DFT results

We ran rev-vdW-DF2 on the reaction ZnF* → Zn* + F* on Mo(110) (remark: the saddle is mainly another motion than the bond's breaking) and found that its Zn–F distance in the transition state, breaking bond is 2.20 Å, its modulus of the imaginary harmonic frequency of the transition structure on a rigid slab is 47 cm-1, its net adsorbate charge at the transition state from Bader analysis is -0.57 e and its ZPVE correction to the forward barrier height is -0.01 eV.